Simulation summary

[HSE] Cu2GaAlSe2S2 in C2, Mg on Ga's site: transition level above valence band (0/-1) = 0.10 eV, transition level below conduction band (0/-1) = 2.07 eV
[r²SCAN] Li₅La₅Si₄N₁₂ in P-4b2, (101) surface plane, terminated by LaN₂ (out of LiLaSiN₂) over LiN, from the bulk band edges: ionization energy = 3.65 eV
[r²SCAN] ordered TiGe₀.₅Si₀.₅ in Amm2, (001) surface plane, terminated by Ti over Si: work function = 3.58 eV
[HSE] Hf₀.₈₇₅V₀.₁₂₅O₂ in P2₁/c, substitutionally disordered alloy: calculated band gap = 2.91 eV